compound & case & theory & remark & defect formation energy of the 0 charge state for E$_F$ at the valence band edge [eV] & formation energy with the Fermi level at midgap [eV] \\
\hline
zincblende InAs & Pd$_\text{i}$, in the growth that favours it most, with chemical potentials relative to the elements of -0.66 eV for Pd & r2SCAN+rVV10 with HSE06 band edges & a lower state may be missing; not checked against measurements & 1.49 & 1.49 \\